First-principles data

Within r²SCAN+rVV10, Cs2CeCl6 (cesium hexachlorocerate(IV)) [P-3m1, no. 164] is found to have a centre of gravity of the occupied Cl 3p states with respect to the top of the valence band of -0.98 eV. Ba3Pt2Sb3 [Cmcm, no. 63] was studied in r²SCAN+rVV10, where its position of the reflectivity dip equals 650 nm and its R at the reflectance dip equals 30 %.